| Crystal | Symmetry | Functional | Result |
|---|---|---|---|
| Co3O2F4 | P-1, no. 2 | r²SCAN+U | average Bader charge of Co 1.71 e; average Bader charge of O -1.06 e; average Bader charge of F -0.76 e |
| MnPdPt2 | I4/mmm, no. 139 | r²SCAN | average Bader charge of Mn 1.08 e; average Bader charge of Pd -0.10 e; average Bader charge of Pt -0.49 e |
| Ca2CuF6 | P4_2/mnm, no. 136 | r²SCAN+U | average Bader charge of Ca 1.69 e; average Bader charge of Cu 1.48 e; average Bader charge of F -0.81 e |
| NaTl5Br6 | C2/m | r²SCAN+rVV10 | average Bader charge of Na 0.88 e; average Bader charge of Tl 0.67 e; average Bader charge of Br -0.70 e |
| HfNb2Ir | F-43m, no. 216 | r²SCAN | average Bader charge of Hf 1.33 e; average Bader charge of Nb 0.43 e; average Bader charge of Ir -2.19 e |
| Y2CoCuC | P4/mmm | r²SCAN | average Bader charge of Y 1.67 e; average Bader charge of Co -0.34 e; average Bader charge of Cu -1.32 e; average Bader charge of C -1.68 e |
| TiMnNiGa | F-43m | r²SCAN | average Bader charge of Ti 1.24 e; average Bader charge of Mn -0.08 e; average Bader charge of Ni -0.80 e; average Bader charge of Ga -0.36 e |
| Ba6Au2Al | Fmmm, no. 69 | r²SCAN+rVV10 | average Bader charge of Ba 0.81 e; average Bader charge of Au -1.67 e; average Bader charge of Al -1.54 e |
| LaTiRh | P4/nmm, no. 129 | r²SCAN | average Bader charge of La 1.04 e; average Bader charge of Ti 1.22 e; average Bader charge of Rh -2.26 e |
| HfNb2Mo2 | Cmcm, no. 63 | r²SCAN | average Bader charge of Hf 1.04 e; average Bader charge of Nb 0.29 e; average Bader charge of Mo -0.82 e |
| Cu2GaSe3 | Cc | r²SCAN | average Bader charge of Cu 0.47 e; average Bader charge of Ga 1.04 e; average Bader charge of Se -0.66 e |
| K6O(SO4)2 | Fm-3m | r²SCAN | average Bader charge of K 0.85 e; average Bader charge of S 4.05 e; average Bader charge of O -1.46 e |
| Cs2NaAsCl6 | Fm-3m, no. 225 | r²SCAN+rVV10 | average Bader charge of Cs 0.88 e; average Bader charge of Na 0.88 e; average Bader charge of As 1.39 e; average Bader charge of Cl -0.67 e |
| BaEu2PtO5 | P-4b2, no. 117 | r²SCAN | average Bader charge of Ba 1.55 e; average Bader charge of Eu 1.96 e; average Bader charge of Pt 0.80 e; average Bader charge of O -1.26 e |
| Ag2Cr2GeS6 | C2/m | r²SCAN | average Bader charge of Ag 0.41 e; average Bader charge of Cr 1.42 e; average Bader charge of Ge 1.45 e; average Bader charge of S -0.85 e |
| CsMgAsCl6 | P312 | r²SCAN+rVV10 | average Bader charge of Cs 0.90 e; average Bader charge of Mg 1.74 e; average Bader charge of As 1.38 e; average Bader charge of Cl -0.67 e |
| Ba2CuAg | R3m, no. 160 | r²SCAN+rVV10 | average Bader charge of Ba 0.78 e; average Bader charge of Cu -0.66 e; average Bader charge of Ag -0.91 e |
| K3AcBr6 | P2_1/c, no. 14 | r²SCAN+rVV10 | average Bader charge of K 0.85 e; average Bader charge of Ac 2.16 e; average Bader charge of Br -0.79 e |
| La6GeSb2Se3 | C2/m, no. 12 | r²SCAN+rVV10 | average Bader charge of La 1.58 e; average Bader charge of Ge -1.91 e; average Bader charge of Sb -1.65 e; average Bader charge of Se -1.43 e |
| ZnN4H8Cl2 | C2/m, no. 12 | r²SCAN+rVV10 | average Bader charge of Zn 1.25 e; average Bader charge of N -0.79 e; average Bader charge of H 0.43 e; average Bader charge of Cl -0.75 e |
| Er5Ni3Al3Ge4 | Pmmn, no. 59 | r²SCAN | average Bader charge of Er 1.50 e; average Bader charge of Ni -1.16 e; average Bader charge of Al 0.75 e; average Bader charge of Ge -1.56 e |
| Ca2Rh2B | C2/c, no. 15 | r²SCAN | average Bader charge of Ca 1.28 e; average Bader charge of Rh -1.25 e; average Bader charge of B -0.06 e |
| CaAu4Al8Si | P4mm | r²SCAN | average Bader charge of Ca 1.43 e; average Bader charge of Au -3.52 e; average Bader charge of Al 1.82 e; average Bader charge of Si -1.95 e |
| BiFe(SeO3)3 | P2_12_12_1, no. 19 | r²SCAN+U | average Bader charge of Bi 2.09 e; average Bader charge of Fe 2.00 e; average Bader charge of Se 2.10 e; average Bader charge of O -1.16 e |